First-principles data

Formula  Space group  Case  Method  Remark  Result
Al2AsGaInP2Sb  Pm  applied [001]–[010] shear of +1.5%  WC  doubtful: the gap is so narrow that the bands may be inverted  hole effective mass m$_{h}$* harmonically averaged over directions 0.154 mₑ
SnGeO3  C2/m  -1.5% biaxial strain in the (001) plane  r2SCAN+D3(BJ)  -  hole effective mass m$_{h}$* harmonically averaged over directions 0.372 mₑ
MoWTe$_{4}$  P$\bar{6}$m2  -  PBE  doubtful  hole effective mass m$_{h}$* harmonically averaged over directions 0.550 mₑ
YSc4AlN6  C2  -  r²SCAN  -  hole effective mass m$_{h}$* harmonically averaged over directions 0.395 mₑ
CuAlTi$_{2}$O$_{6}$  R3  -  r2SCAN+D3(BJ)-ATM  doubtful  hole effective mass m$_{h}$* harmonically averaged over directions 5.178 mₑ
Janus SnSSe  -  -  LDA (VWN)  -  hole effective mass m$_{h}$* harmonically averaged over directions 0.663 mₑ
InScAl$_{2}$N$_{4}$  P3m1  +2% biaxial strain in (10$\bar{1}$0), no Poisson relaxation  rVV10  -  hole effective mass m$_{h}$* harmonically averaged over directions 0.770 mₑ; strain-induced change in total energy 11.18 meV per atom; avg. in-plane stress (+ = tension) 6.592 GPa
CdZnSSe  P3m1  -1.5% biaxial strain in the (11-20) plane  r²SCAN  -  hole effective mass m$_{h}$* harmonically averaged over directions 0.404 mₑ; strain-induced change in total energy 3.449 meV per atom; avg. in-plane stress (+ = tension) -1.408 GPa
KLiBi$_{2}$O$_{6}$  R3  -  PBE  doubtful  hole effective mass m$_{h}$* harmonically averaged over directions 3.140 mₑ
ScGaO$_{3}$  C2/m  in the unit cell of LuGaO$_{3}$  r²SCAN  -  hole effective mass m$_{h}$* harmonically averaged over directions 1.555 mₑ
CdCl2  -  sheet  PBEsol+D3  -  hole effective mass m$_{h}$* harmonically averaged over directions 0.954 mₑ; mean in-plane stiffness (2D Young's modulus) 29.48 N/m
monoclinic InGaO$_{3}$  -  -  PBE  doubtful  hole effective mass m$_{h}$* harmonically averaged over directions 4.325 mₑ